DFT results

r2SCAN+rVV10 gives ordered Hg0.25Zn0.75S(1 1 0) surface in P-43m, #215 (remark: on (110), with the saddle 0.31 eV below the gas) an energy barrier for dissociative chemisorption of H2O(g) with the chosen functional of 0.00 eV.

r2SCAN meta-GGA predicts that YPtSbO6(10-12) surface in P-31c, #163 (remark: on (10−12), with the saddle 1.49 eV below the gas) has an energy barrier for dissociative chemisorption of H2O(g) with the chosen functional of 0.00 eV.